Computed values

TiCu4 (Pnma), (100) surface, 8.9 Å film / vdW-DF3-opt1 / electron work function 4.52 eV
Pt₃Cu (C2/m, #12), neutral platinum vacancy (next to 12 Pt), 36-atom supercell / r²SCAN / density of states N(E) averaged over approximately EF ± 0.4 eV 0.992 states/eV per atom